{"compound": "Ti grain boundary diffusion along the Σ9 (221)[1-10] symmetric tilt boundary in fcc Ir", "method": "r2SCAN meta-GGA", "remark": "this method missed its lab check", "activation energy for diffusion along [1-10] (including any defect formation energy) [eV]": 3.03, "activation energy for diffusion along [11-4] (including any defect formation energy) [eV]": 3.54, "activation energy in the easiest direction minus the bulk value [eV]": -1.40, "minimum Qgb plus segregation energy, relative to lattice diffusion [eV]": -1.63}
{"compound": "Ru diffusion in bulk Rh", "method": "RPBE", "remark": "the same calculation in r2SCAN missed its lab check; not relaxed in its magnetic state", "Q = E_f + Em (E_f = 0 if no defect must form) [eV]": 3.76}
{"compound": "F diffusion along the (11-21)[1-100] symmetric tilt grain boundary in hcp Ru", "method": "GGA-PBEsol", "remark": "the same calculation in r2SCAN missed its lab check", "activation energy for diffusion along [1-100] (including any defect formation energy) [eV]": 2.25, "activation energy for diffusion along [11-2-6] (including any defect formation energy) [eV]": 2.25, "activation energy in the easiest direction minus the bulk value [eV]": 0.32, "minimum Qgb plus segregation energy, relative to lattice diffusion [eV]": -0.84}
{"compound": "Ag diffusion along the coincidence interface of Cu(111) with N-terminated wurtzite AlN(000-1)", "system": "13:9 heterointerface supercell, azimuthal angle 13.9°, misfit strain of -2.2% and -2.2% accommodated in AlN", "method": "RPBE", "remark": "the same calculation in r2SCAN missed its lab check; an idealized interface; the cell's two interfaces act on each other across the thin layer", "activation energy for diffusion along [-101] (including any defect formation energy) [eV]": 0.82, "activation energy for diffusion along [1-21] (including any defect formation energy) [eV]": 0.82, "activation energy in the easiest direction minus the bulk value [eV]": -0.75, "minimum Qgb plus segregation energy, relative to lattice diffusion [eV]": -1.03}